Simulation summary

formula & symmetry & functional & energy of mixing from SrSe2 and CaSe2 in the C2/c structure [meV/atom] \\
\hline
SrCaSe$_{4}$ & C2 & GGA-PBEsol & 1.499 \\